Simulation summary

learned potential, on a structure that it relaxed and DFT didn't predicts that the (001) YZrGa surface (I4/mmm, No. 139) has a CO adsorption energy from a machine learning potential (structure relaxed with that potential, not DFT) of -1.10 eV.

learned potential, on a structure that it relaxed and DFT didn't gives the (0001) MgZr2N surface (R-3m, No. 166) a CO adsorption energy from a machine learning potential (structure relaxed with that potential, not DFT) of -2.53 eV.